Computed values

EAM (force field) predicts that monoclinic NiPt3Fe2 in P2/m has a bulk modulus of 212 GPa.

DFT-PBEsol predicts that oxygen on the nitrogen site in hexagonal MoN in P6_3/mmc (doped with 25% oxygen) has a density of states within about 0.4 eV of the Fermi level of 0.567 states/eV per atom.

DFT-PBEsol gives the (1 1 0) face of beta-Co (slab thickness = 6.1 Å) a surface energy of 2.88 J/m2. As measured, Co (Fm-3m) has a mean surface energy of 2.282 J/m² (high temperature, near melting point).

LAK gives the (1 1 0) face of monoclinic Na2PS3 in C2/m (slab thickness = 16.7 Å) an electron affinity of 1.86 eV.

DFT-PBE predicts that the (100) surface of MnVO4 in Pmn21 (4.3 Å film) has a mean distance to the nearest neighbour of 1.748 Å, a distance between the film's outermost nuclei of 5.457 Å and a shortest distance between two atoms of 1.594 Å.

EAM (force field) predicts that the (0 1 0) face of monoclinic Cu2NiPt in C2/m (slab thickness = 3.9 Å) has a surface energy of 2.43 J/m2.

DFT-PBE predicts that arsenic on the silicon site (site 1 of 8) in monoclinic PtTi7Si8 in Pm (1/16 substitution) has a substitution energy of 0.51 eV.

DFT (LDA) predicts that the (0 1 0) face of monoclinic ZrHfO4 in Pc (slab thickness = 5.0 Å) has a theoretical band gap of 3.35 eV.

MACE-MPA-0 (machine-learned potential) predicts that hexagonal CoTiGe in P-62m has a volume of 13.8 Å³/atom.

DFT-PBEsol gives the (10-10) face of hexagonal WV2C3 in P-62c (slab thickness = 12.8 Å) a surface energy of 3.20 J/m2.

DFT-PBEsol predicts that the (11-20) face of rhombohedral Ga5P3As2 in R3m (slab thickness = 7.8 Å) has an ionization potential of 5.18 eV.

DFT-PBE predicts that a neutral arsenic interstitial in hexagonal MoAs in P6_3/mmc (32-atom cell, Mo-rich growth conditions) (remark: doubtful: it includes the strain energy of another functional's geometry) has a formation energy of 7.29 eV.